In₄P₃As in R-3m, -0.8% biaxial strain parallel to (10-10) by r2SCAN => density of electronic states g(E) within roughly 0.2 eV on either side of the Fermi level 0.455 states/eV per atom
Li₂AuSb in F-43m, +2.4% [111] uniaxial strain, lateral dimensions fixed by r2SCAN => mean nearest-neighbor separation 2.838 angstrom, d_min(Au–first shell) 2.833 angstrom, largest Au–ligand distance in the first coordination shell 2.927 angstrom
CsCl-type ruthenium monosilicide by PBEsol => cell volume per atom 12.3 Å³ per atom
BaPbZr₂O₆ in Pmm2, +3% biaxial strain parallel to (100) by PBEsol => computed min. direct gap 3.555 eV